Computed values

| compound | case | method | shortest O-Ta distance from the solute [Å] | shortest O-N distance from the solute [Å] | Bader charge of the O solute [e] | Voronoi volume of the O solute [Å³] |
|---|---|---|---|---|---|---|
| O interstitial at the (11$\bar{2}$2) twin boundary in WC-type TaN | most stable site, solute coverage of 1 atom per 0.84 nm² | r2SCAN | 1.98 | 2.49 | -1.24 | 14.6 |